Calculated properties

HSE06 predicts that AgCu₃Ga₂ (P3m1, #156) has a theoretical band gap of 0.00 eV.
MS1 predicts that V2Co (I4/mcm) has a density of states within about 0.4 eV of the Fermi level of 1.062 states/eV per atom.
HSE06 gives ordered In₀.₂₅Ga₀.₇₅Sb₀.₅As₀.₅ (Pmm2, #25) an energy of mixing from InGa3As4 and InGa3Sb4 in the Pmm2 structure of 29.37 meV/atom.
r²SCAN+D3(BJ) gives Ta2NbSnS8 (Pmm2) a formation energy of -0.96 eV/atom.
LDA gives GaSc₃Zn₂ (P3̄m1, #164) a density of states within about 0.2 eV of the Fermi level of 0.806 states/eV per atom.
PBEsol gives Nb₂Pt (I4/mcm, #140) an elastic constant C33 of 455.0 GPa, an elastic constant C44 of 97.26 GPa, a Poisson's ratio (Hill average) of 0.325, a longitudinal speed of sound in a polycrystal of 5.354 km/s, a transverse speed of sound in a polycrystal of 2.728 km/s and an elastic Debye temperature of 351.6 K.
EAM (force field) predicts that FeTa₅ (P4/mmm, #123) has a lowest optical phonon at the zone centre (negative if imaginary) of 66.30 cm⁻¹.
r²SCAN predicts that ordered RhBiSe₀.₅S₀.₅ (P2₁, #4) has a highest zone-centre vibration of the computed cell of 299.2 cm⁻¹ and an energy of mixing from RhBiSe and RhBiS in the P213 structure of 8.521 meV/atom.
OFR2 predicts that ordered In₀.₁₂₅Al₀.₈₇₅As₀.₆₂₅P₀.₃₇₅ (R3m, #160) has a theoretical smallest direct gap of 1.444 eV.
OFR2 predicts that AuLaSn (P6₃mc, #186) ((0001) in-plane biaxial strain of +2%) has a volume of 25.9 Å³/atom.
r²SCAN gives Hf₂In₂N (R3̄m, #166) a formation energy of -0.89 eV/atom.
mBJ gives HgKNaTe (F4̄3m, #216) a theoretical band gap of 2.26 eV.
PET-OMAD-S (machine-learned potential) predicts that AgIn5 (P4/mmm) has a shear modulus (Hill average) of 6.21 GPa, a Young's modulus (Hill average) of 17.83 GPa, an elastic constant C11 of 57.71 GPa, an elastic constant C12 of 36.80 GPa, an elastic constant C13 of 42.34 GPa and an elastic constant C33 of 54.13 GPa.
r²SCAN gives AcRbSeTe (R3m, #160) a theoretical band gap of 2.41 eV.
PBEsol gives AuLiLu₂O₂Te₂ (P4̄m2, #115) a volume of 18.6 Å³/atom.
HSE06 predicts that HgMg₂MnTe₄ (P3m1, #156) (remark: not the ground state) has a theoretical band gap of 1.32 eV.
PBEsol predicts that Hf2Mn2Al3 (P6/mmm) (remark: not the ground state) has a density of states within about 0.4 eV of the Fermi level of 0.801 states/eV per atom, a spin polarisation near the Fermi level of 10.13 %, a shear modulus (Hill average) of 70.99 GPa, a Young's modulus (Hill average) of 174.7 GPa, an elastic constant C11 of 180.2 GPa and an elastic constant C12 of 73.20 GPa.
DD-RSH-CAM predicts that AgGdO₂ (R3̄m, #166) has a theoretical band gap of 4.56 eV.
r²SCAN gives BIr₂NiSc (P4/mmm, #123) a formation energy of -0.69 eV/atom.
PBEsol gives HfN₂V₃ (Amm2, #38) a volume of 11.5 Å³/atom.
HISS+SOC predicts that F₆K₂LuNa (I4/m, #87) has a theoretical band gap of 9.28 eV.
PBEsol predicts that Au₂RhZn₃ (P4/mmm, #123) (remark: without LO-TO splitting) has a highest zone-center phonon frequency of 210 cm-1.
r²SCAN gives GeTa₂ (I4/mmm, #139) a formation energy of -0.18 eV/atom.
r²SCAN gives ordered CdI₁.₅Cl₁.₅ (C2, #5) ((001) plane strained biaxially by +3%, remaining dimensions unchanged) a theoretical band gap of 2.59 eV.